Calculated properties

Within r²SCAN ΔSCF on r²SCAN+rVV10 geometries, an F atom (in a molecule with no bond to the surface; bonded to H; accepting an H bond from O, donating an H bond to O) of intact adsorbed HF on a-SiO2 functionalized with OH at 4.1 groups/nm² (adsorbed at a surface density of 0.69 × 10¹⁴ per cm²) (remark: its lab check passed, but had no case like this; one small patch, and a learned potential made the glass; the surface is metastable, as it has a lower form) is found to have a F 1s core-level binding energy (CLBE, from the surface's pre-adsorption vacuum level, aligned to one measured peak) of 692.65 eV. Within CCSD(T) with measured sublimation enthalpies and rev-vdW-DF2's formation energy of the solid, the reaction NbI5(g) + 13/2 Si2H6(g) → NbSi2(s) + 5/4 SiI4(g) + 39/4 SiH4(g) is found to have a heat of reaction at 298 K (ΔH) of -3.95 eV. N2H4 adsorbed on the clean α-Al2O3(0001) surface (not dissociated, surface concentration 0.73E14 cm-2) was studied in HSE06-D3//r²SCAN+rVV10, where its E_ads (negative for stable adsorption) equals -2.02 eV. An O atom (bonded to 4 Zn; 3.17 Å from the defect) at an O vacancy holding one H (charge -1; as H on metal; the missing O was bonded to 4 Zn; nearest metals Zn at 1.8 Å, Zn at 1.9 Å, Zn at 2.1 Å, Zn at 2.7 Å and Zn at 3.1 Å) in amorphous In-Zn-O with In:Zn = 1:5 was studied in LAK on r²SCAN geometries (remark: such values missed their lab check; a learned potential made the glass; it may ionize in a larger cell; metals trap two of the electrons, and in HSE06 such forms are almost never as stable as charge +1; the sign means little, as η is near 1), where its ¹⁷O quadrupolar coupling constant C_Q equals -1.93 MHz. Within r2SCAN, nitrogen incorporated in place of oxygen in an amorphous oxide of In, Ga and Zn in the atomic ratio 1:1:4 (at an O position whose bonds measured 1.97 and 1.97 Å to Zn and 2.08 and 2.48 Å to In before the defect was created) (remark: a learned potential made the glass; not checked against measurements, and a related check on crystals missed; a single hole may be bound too weakly; one site in one model) is found to have a U_eff of -0.14 eV. a single Al adatom on Al(111) under 1.5% of biaxial tension was studied in RPBE (remark: not checked against measurements), where its E_d (hopping, easiest direction) equals 0.041 eV. An O atom (bonded to Mo, and to Hf of the surface) of intact adsorbed MoO2Cl2 on pristine (001) facet of m-HfO2 (adsorbed at a surface density of 0.95 × 10¹⁴ per cm²) was studied in PBEsol ΔSCF on r²SCAN+rVV10 geometries (remark: its lab check passed, but had no case like this; the surface is metastable, as it has a lower form; partly dissociated, with a bond stretched by over 18%; at best metastable, as a reacted form is lower; a bond of the surface opens), where its O 1s core-level binding energy (CLBE, from the surface's pre-adsorption vacuum level, aligned to one measured peak) equals 536.47 eV and its O 1s chemical shift referenced to the substrate's own O 1s line equals 0.29 eV. A Ga atom (neighbours O at 1.86, 1.87, 1.96 and 2.08 Å; H at 1.70 Å; nearest metal In at 3.08 Å; 1.7 Å from the defect) at an O vacancy holding two H (charge +1; as two H on metals; the missing O was bonded to 1 In, 1 Ga and 1 Zn; nearest metals Zn at 1.7 Å, Ga at 2.0 Å, In at 2.3 Å, Ga at 2.8 Å and Zn at 3.6 Å) in amorphous multicomponent oxide with In, Ga and Zn cations in a mole ratio of 2:1:1 was studied in LAK on r²SCAN geometries (remark: a learned potential made the glass; the structure isn't a minimum in HSE06; the isotropic part lacks core polarization; this form is never the stable one in HSE06), where its isotropic ⁶⁹Ga hyperfine interaction A_iso equals 185 MHz, its ⁶⁹Ga principal HFCC (smallest in magnitude) equals 161 MHz, its intermediate-magnitude ⁶⁹Ga A-tensor principal component equals 164 MHz and its gallium-69 principal hyperfine parameter A of largest magnitude equals 231 MHz. Within LAK on r²SCAN geometries, a Zn atom (bonded to 5 O at 1.95 to 2.20 Å) in amorphous In-Zn-O with In:Zn = 1:3 (melt-quench model no. 3, without defects) (remark: such values missed their lab check; a learned potential made the glass) is found to have a zinc-67 quadrupolar coupling C_Q of -18.2 MHz. A Zn atom (bonded to 4 O; to 5 O without the defect; 3.03 Å from the defect) at an O vacancy holding two H (charge 0; as two H on metals; the missing O was bonded to 1 In and 2 Zn; nearest metals Zn at 2.2 Å, In at 2.2 Å, Zn at 2.4 Å, In at 2.9 Å and Zn at 3.2 Å) in amorphous multicomponent oxide with In, Ga and Zn cations in a mole ratio of 2:1:3 was studied in LAK on r²SCAN geometries (remark: such values missed their lab check; a learned potential made the glass), where its zinc-67 quadrupolar coupling C_Q equals -14.2 MHz. Within rev-vdW-DF2, Hf(HCl)NCl2* dissociation into HfNCl2* and HCl* on the Hf/N-terminated HfN(100) surface (remark: this method missed its lab check; freeing the products takes more than this barrier; a reactant or product has no intact minimum) is found to have a reaction barrier measured from the adsorbed reactant of 0.06 eV. A vacancy of Mg in MgO (Fm-3m) (charge +1, spin 3/2, about C2v symmetry, nucleus: Mg with 6 O at 2.01 to 2.23 Å, 2.23 Å from the atom with the most spin, mean of 3 alike) was studied in DD-PBE0 on HSE06 geometries (remark: HSE06, which gave the structure, may spread the hole too far; the isotropic part lacks core polarization), where its isotropic HFCC of magnesium-25 equals 1.79 MHz and its ²⁵Mg axial hyperfine parameter b (A∥ = a + 2b) equals -0.31 MHz. An O atom (bonded to 1 In and 2 Ga; 2.54 Å from the defect) at an O vacancy holding one H (charge -1; as H on metal; the missing O was bonded to 1 In and 2 Ga; nearest metals In at 1.5 Å, Ga at 1.7 Å, Ga at 2.7 Å, Ga at 3.5 Å and In at 3.7 Å) in amorphous In-Ga-O with In:Ga = 1:1 was studied in HSE06 on r²SCAN geometries (remark: such values missed their lab check; a learned potential made the glass; metals trap two of the electrons, and in HSE06 such forms are almost never as stable as charge +1), where its ¹⁷O quadrupolar coupling constant C_Q equals 5.70 MHz. Within ωB97M(2)//PBE0-D3(BJ), the gas-phase reaction WBr4 + H2 → WHBr3 + HBr (remark: not checked against measurements) is found to have a ΔH_rxn at 298 K of 111.9 kJ mol⁻¹. rutile TiO2 with 3 Ga substituting for Ti and 1 Ga interstitial per 12 formula units (minimum-energy configuration among those examined, no residual stress, sp. gr. P1, rutile parent-cell axes (a ≤ b)) was studied in r²SCAN+rVV10 (remark: this method missed its lab check; the rutile cell can't hold a distortion that may lower it; undoped rutile TiO2 comes out much too soft), where its soft TO mode frequency for E ∥ a equals 118 1/cm, its soft TO mode frequency for E ∥ b equals 77 1/cm, its soft phonon frequency for polarization along c equals 77 1/cm, its soft-mode fraction of the ionic dielectric constant along a equals 0.21, its proportion of the ionic dielectric response along b arising from the soft phonon equals 0.18 and its Δε_soft/ε_ion along c equals 0.22. Within ωB97M-V//ωB97X-D3(BJ), gaseous Ga(CF3) (name: (trifluoromethyl)gallium) is found to have a weight of Ga-centered 4p orbitals in the relaxed anion's excess-electron orbital of 95 % and an RMS radius of the excess-electron orbital in the relaxed anion of 2.5 angstrom. Within transition-state theory on r²SCAN+rVV10, the reaction Si-O + NH3 → Si-NH2 + H-O of one molecule with one Si-O bond in glassy Si4O5N2 (representative scissile bond of 1.62 Å, attacked Si center bearing 3 O and 1 N, departing O 2-fold coordinated by Si with a bond angle of 124°) (remark: not checked against measurements; a learned potential made the glass; the attacked bond doesn't fully break; no tunnelling or back reaction) is found to have a log10 of the pre-exponential factor in s⁻¹ at 25 °C, including the zero-point contribution of 11.5, a log10 of the first-order rate constant in s⁻¹ at 400 °C for a molecule adjacent to the bond of -7.4, a reaction rate per bond at 400 °C in equilibrium with a gas reservoir at 1 bar (log10 of the value in s⁻¹) of -12.7, a log10 of the pre-exponential factor in s⁻¹ at 400 °C, including the zero-point contribution of 11.4, a log10 of the first-order rate constant in s⁻¹ at 900 °C for a molecule adjacent to the bond of 0.6 and a reaction rate per bond at 900 °C in equilibrium with a gas reservoir at 1 bar (log10 of the value in s⁻¹) of -5.2. Within r²SCAN+SOC + Boltzmann transport with a constant mean free path, Pt2PbO4 (No. 2) (crystal structure from r²SCAN, cell edges a, b, c in order of increasing length) (remark: not checked against measurements) is found to have a relative resistivity change in a transverse magnetic field (orbital effect, averaged over three axes, B times mean free path of 100 T nm) of 1.3 %, a relative resistivity change in a transverse magnetic field (orbital effect, averaged over three axes, B times mean free path of 1000 T nm) of 40 %, a longitudinal Lorentz-force magnetoresistance Δρ/ρ_0 (three-axis mean, B × mean free path = 100 T nm) of 0.53 % and a longitudinal Lorentz-force magnetoresistance Δρ/ρ_0 (three-axis mean, B × mean free path = 1000 T nm) of 16 %. Within r²SCAN on r²SCAN+rVV10 geometries, one He atom in organosilica glass (SiCOH) with equimolar CH3 and Si (model composition Si22C22O33H66) (lowest-energy interstitial site of one cell, centre 2.4 Å from the nearest pristine host atom, shortest contact with the host He···H 2.50 Å) (remark: not checked against measurements; the glass is a bond-switching model) is found to have a ΔE_sol (free gas → dissolved state, negative if exothermic) of 0.01 eV. Within r²SCAN+rVV10, a 2-atom Sb cluster on monolayer h-BN (lowest form found, unreacted with the surface) (remark: this method missed its lab check) is found to have an energy gain per atom on clustering of isolated adatoms (positive if clustering is favorable) of 1.41 eV, a detachment energy of one atom to an isolated adatom of 2.82 eV and a per-atom atomization energy of the supported cluster, to free atoms and the bare surface of 1.57 eV. the gas-phase proton-transfer reaction TaBr5 + HCOOH → Ta(HCOO)Br4 + HBr was studied in ωB97X-D3(BJ), where its Ta-O distance (new bond, first product) equals 2.17 angstrom, its Mayer bond order of the new Ta-O bond in the first product equals 1.16, its Hirshfeld charge of Ta in the first product equals 0.55 e, its newly formed H–Br bond distance in product 2 equals 1.42 angstrom and its BO_Mayer(H–Br) of the new bond in product 2 equals 0.99. Within r2SCAN, a free-standing 3 nm thick (111) film of Mo (Im-3m) (33 atomic layers) (remark: not checked against measurements) is found to have an E − E_bulk per atom at 0 K of 0.210 eV per atom and a (E − E_bulk)/A at 0 K (A the nominal surface area) of 3.23 J/m2. A Fe dopant on a Ga site (Fe_Ga) in GaInZnO4 (No. 160) (modeled as ordered, net defect charge +1 e, N↑ − N↓ = 4) was studied in PBEsol, where its nearest-neighbor Fe–O distance equals 1.85 angstrom, its radial force constant of the shortest Fe–O pair equals 8.3 eV/Å², its Fe–O distance (2nd to 5th nearest O atoms) equals 1.88 angstrom and its bond-stretching force constant between iron and each of its 2nd to 5th closest oxygen atoms equals 6.4 eV/Å². the gas-phase dissociative ionization e⁻ + ZrCp(NMe2)2 → Zr(NMe2)2 + Cp⁺ + 2 e⁻ was studied in B2GP-PLYP-D3(BJ)//ωB97X-D3(BJ) (remark: not checked against measurements; a ground state's spin is unsure), where its thermochemical threshold at 0 K equals 12.83 eV. Within r²SCAN-D4/SMD//B3LYP-D4, the Hf–O bond-breaking reaction with two HF in aqueous etching of HfO2, modeled by the Hf(OH)3-OHf(OH)3 cluster (3 extra explicit H2O, [preassociated etchant] = 1 M, via initial coordination of the entering group to the metal) (remark: this method missed its lab check; includes the metal's uptake of water; the metal may hold too few waters; forms with a further bridge, which can be much lower, were left out) is found to have a free energy of the pre-reaction complex with respect to the isolated reactants at 25 °C of -93.0 kJ mol⁻¹, a ΔG at 25 °C from the separated reactants to the first transition state (Hf–F bond formation with hydrogen transfer) of -90.1 kJ mol⁻¹, a ΔG for forming the first intermediate, with the bond unbroken and a new non-water ligand on the metal, from the separate reactants at 25 °C of -159.1 kJ mol⁻¹, a ΔG(TS2) vs. separated reactants (Hf–F formation, 2 H transfers, 25 °C) of -112.5 kJ mol⁻¹, a relative Gibbs energy ΔG of INT2 (bond uncleaved, incoming non-water group bound to the metal, 25 °C, separated reactants as zero) of -199.5 kJ mol⁻¹ and a ΔG(TS3, 2 H transfers) vs. separated reactants at 25 °C of -152.2 kJ mol⁻¹. the gas-phase reaction Si(CH3)3(NHSi(CH3)3) + SiF(OH)(OSiH3)2 → Si(CH3)3(OSiF(OSiH3)2) + Si(CH3)3(NH2) (second reactant: a molecular model of a silanol beside a fluoride; surface modeled: silica) was studied in ωB97M-V//ωB97X-D3(BJ) (remark: not checked against measurements), where its Δ_rH(298 K) equals -59.7 kJ mol⁻¹, its ΔG of reaction at 100 °C and 1 bar equals -56.2 kJ mol⁻¹, its ΔG of reaction at 200 °C and 1 bar equals -55.2 kJ mol⁻¹, its ΔG of reaction at 300 °C and 1 bar equals -54.2 kJ mol⁻¹ and its ΔG of reaction at 400 °C and 1 bar equals -53.2 kJ mol⁻¹. CH3O* → CH3* + O* on the Si-terminated TaSi2(10-12) surface was studied in rev-vdW-DF2 (remark: not checked against measurements; the surface itself rearranges), where its reaction energy relative to isolated adsorbed species, without coadsorbate interactions equals -1.27 eV. Within r2SCAN, an O atom (bonded to 1 Ga and 2 Zn; to 4 Zn without the defect; 2.33 Å from the defect) at an O vacancy holding two H (charge +2; as one H on metal and a hydroxyl; the missing O was bonded to 2 Ga and 1 Zn; nearest metals Ga at 1.4 Å, Zn at 1.9 Å, Ga at 2.3 Å, Zn at 3.6 Å and Zn at 3.6 Å) in amorphous Ga-Zn oxide (Ga:Zn = 1:5) (remark: not checked against measurements; a learned potential made the glass; includes a lasting rearrangement of the glass; without the cell's charged background, about 0.2 eV higher per unit of positive charge; with the core hole its sign may differ) is found to have an initial-state oxygen 1s core-electron binding energy minus its mean value in the film without defects of -0.19 eV and an O 1s BE shift (initial state only, same atom, defective minus pristine) of 0.04 eV. A random atom in amorphous multicomponent oxide with In, Ga and Zn cations in a mole ratio of 10:1:1 (without defects) was studied in LAK ΔSCF on r²SCAN geometries (remark: not checked against measurements; a learned potential made the glass), where its mean In 3d core-level binding-energy shift over 8 sites (relative to the In mean in the defect-free film) equals 0.05 eV, its In 3d chemical shift with respect to the average In 3d binding energy in the defect-free film, lowest of 8 sites equals -0.16 eV, its In 3d BE shift vs. the defect-free film's In mean (highest of 8 sites) equals 0.32 eV, its 1-standard-deviation spread of the In 3d XPS chemical shift over 8 sites equals 0.18 eV, its avg. ΔBE(In 3d) (4 sites bonded to 5 O, vs. mean In BE of the defect-free film) equals 0.13 eV and its avg. ΔBE(In 3d) (4 sites bonded to 6 O, vs. mean In BE of the defect-free film) equals -0.02 eV. Within r²SCAN+rVV10, the reaction O-H* + Mo(NtBu)2(NMe2)2 → O-Mo(NtBu)(NHtBu)(NMe2)2* (Mo(NtBu)2(NMe2)2 = bis(tert-butylimido)bis(dimethylamido)molybdenum) on hydroxylated monoclinic ZrO2 (-111) surface with a bridging OH density of 4.5 nm⁻² (1.33 nm² surface unit cell) (remark: this method missed its lab check on barriers; includes a rearrangement of the surface) is found to have an energy barrier with respect to the adsorbed state of 0.32 eV. AlH(N,N′-dimethylacetamidinate) adsorbed on Al/Rh-terminated RhAl(110) (Me-amd: N,N'-dimethylacetamidinate) was studied in rev-vdW-DF2, where its shortest interfacial Al–Rh bond, adsorbate Al to surface Rh equals 2.44 angstrom, its shortest bond between an Al atom of the adsorbate and an Al atom of the surface equals 2.96 angstrom, its shortest interfacial H–Rh bond, adsorbate H to surface Rh equals 1.65 angstrom, its Al–N bond length in the adsorbate equals 1.93 angstrom, its longest C-N bond length in the adsorbate equals 1.45 angstrom and its Al–C bond length in the adsorbate equals 2.35 angstrom. Within PBE0-D3(BJ)//ωB97X-D3(BJ), H atom loss from gas-phase CF3CH=CHCF3 to form CF3CHCCF3 (parent molecule: (E)-1,1,1,4,4,4-hexafluoro-2-butene) (remark: not checked against measurements) is found to have a 0 K bond dissociation energy of 4.74 eV.